ordered BeSn0.5Si0.5As2 (I-4), holes / r2SCAN + SOC (remark: The undoped crystal's own electrons and holes change the coefficient by 10 μV/K or more up to 10¹⁸ per cm³ at 900 K, and the second set's often at heavier doping and lower temperature too. Those values hang on the gap, and on giving electrons and holes the same relaxation time. r2SCAN usually makes a gap too narrow. HSE06 gives these bands a gap of 1.20 eV) / thermopower at 600 K for a doping level of 1e+18 cm⁻³ 525 μV/K / thermopower at 600 K for a doping level of 1e+19 cm⁻³ 334 μV/K / thermopower at 600 K for a doping level of 1e+20 cm⁻³ 175 μV/K / thermopower at 600 K for a doping level of 1e+21 cm⁻³ 71 μV/K
Dy2O3 (Ia-3), holes / HSE / thermopower at 600 K for a doping level of 1e+18 cm⁻³ 810 μV/K / thermopower at 600 K for a doping level of 1e+19 cm⁻³ 611 μV/K / thermopower at 600 K for a doping level of 1e+20 cm⁻³ 413 μV/K / thermopower at 600 K for a doping level of 1e+21 cm⁻³ 214 μV/K
Mg3WO6 (P21/c), holes / r2SCAN + SOC / thermopower at 600 K for a doping level of 1e+18 cm⁻³ 812 μV/K / thermopower at 600 K for a doping level of 1e+19 cm⁻³ 614 μV/K / thermopower at 600 K for a doping level of 1e+20 cm⁻³ 416 μV/K / thermopower at 600 K for a doping level of 1e+21 cm⁻³ 223 μV/K
Ti3Ni4Bi2Sb2 (I-42m), electrons / r2SCAN + SOC (remark: The undoped crystal's own electrons and holes change the coefficient by 10 μV/K or more up to 10¹⁹ per cm³ at 600 K and up to 10²⁰ at 900 K, and the second set's often at heavier doping and lower temperature too. Those values hang on the gap, and on giving electrons and holes the same relaxation time. HSE06 gives these bands a gap of 0.63 eV) / thermopower at 600 K for a doping level of 1e+18 cm⁻³ -247 μV/K / thermopower at 600 K for a doping level of 1e+19 cm⁻³ -492 μV/K / thermopower at 600 K for a doping level of 1e+20 cm⁻³ -313 μV/K / thermopower at 600 K for a doping level of 1e+21 cm⁻³ -142 μV/K
orthorhombic InVO4, electrons / r2SCAN + SOC / thermopower at 600 K for a doping level of 1e+18 cm⁻³ -763 μV/K / thermopower at 600 K for a doping level of 1e+19 cm⁻³ -565 μV/K / thermopower at 600 K for a doping level of 1e+20 cm⁻³ -368 μV/K / thermopower at 600 K for a doping level of 1e+21 cm⁻³ -183 μV/K
CaMg3Si4O12 (C2), holes / r2SCAN + SOC / thermopower at 600 K for a doping level of 1e+18 cm⁻³ 812 μV/K / thermopower at 600 K for a doping level of 1e+19 cm⁻³ 614 μV/K / thermopower at 600 K for a doping level of 1e+20 cm⁻³ 416 μV/K / thermopower at 600 K for a doping level of 1e+21 cm⁻³ 218 μV/K
C12H18BaN8O10 (C2), holes / r2SCAN + SOC / thermopower at 600 K for a doping level of 1e+18 cm⁻³ 747 μV/K / thermopower at 600 K for a doping level of 1e+19 cm⁻³ 548 μV/K / thermopower at 600 K for a doping level of 1e+20 cm⁻³ 348 μV/K / thermopower at 600 K for a doping level of 1e+21 cm⁻³ 138 μV/K
AgTaO3 (R3c), holes / r2SCAN + SOC / thermopower at 600 K for a doping level of 1e+18 cm⁻³ 842 μV/K / thermopower at 600 K for a doping level of 1e+19 cm⁻³ 644 μV/K / thermopower at 600 K for a doping level of 1e+20 cm⁻³ 445 μV/K / thermopower at 600 K for a doping level of 1e+21 cm⁻³ 248 μV/K